## monoclinic Al$_5$P$_2$AsBi$_2$ [C2, monoclinic]
PBEsol results
formation energy: -0.2 eV/atom

## hexagonal Sc$_2$TiZn$_6$ [P6/mmm, hexagonal]
rVV10 results
remark: doubtful: it includes the strain energy of another functional's geometry
formation energy: -0.3 eV/atom